We ran DFT-HSE06 on K2CdSnBi2 [No. 156] and found that its formation energy is -0.27 eV/atom.